crystal  space group  system  functional  remark  result
La₂PtCu intermetallic  Pmc2₁  (001) face, terminated by La over Pt and, on the other side, terminated by La over Cu  r2SCAN  -  mean surface energy γ 1.07 J/m2; half the trace of the mean surface stress tensor (tensile positive) 1.5 N/m
CsPrS₂ (cesium praseodymium sulfide)  R3̄m  zirconium replacing praseodymium  DD-RSH-CAM  further charges may be stable; 4f levels left out  ε(+/0) − Ev 3.37 eV; Ec − ε(+/0) 0.35 eV
ordered zinc-blende SiGe  -  diffusion of interstitial copper, net charge 0, unpaired electrons: 1  RPA+ on HSE06's orbitals  At the lowest form or the saddle a carrier is only weakly bound, and spreads over much of the supercell; The lowest form's or the saddle's largest moves, in the smaller cell and then in HSE06, add up to over 0.8 Å, so HSE06's value is less sure; HSE06's gap at that k-point is only 0.32 eV in one structure, and the RPA is unsure at small gaps; The program warned of gap_may_close and lost_moment  migration energy Em for 3D transport 0.34 eV
Co6Al5Si  Cmmm  (010) surface, ending in Co2Al2 over Co2AlSi  r2SCAN  -  half the trace of the surface stress tensor (tensile positive) 2.8 N/m